Simulation summary

B3LYP-D4/C-PCM with 12 explicit outer waters gives aqueous [Ge(C2H3O2)(OH)3(H2O)] (trigonal bipyramidal, singlet, ligand bound by 1 carboxyl O; ligand, in any protonation state: acetate) a mean length of the Ge–O bonds to the ligand's carboxyl donors of 1.993 Å, a mean bond length ⟨Ge–OH⟩ of 1.786 Å, a d_avg(Ge–OH₂) of 1.973 Å, a number of solute–H···OH₂ hydrogen bonds to the outer waters of 4 and a number of H-bonds accepted from outer-shell waters of 5.